First-principles data

We ran PET-OMat-S (machine-learned potential) on hexagonal LaPd2Si3 in #191 (remark: without LO-TO splitting) and found that its highest zone-center phonon is 326 cm-1.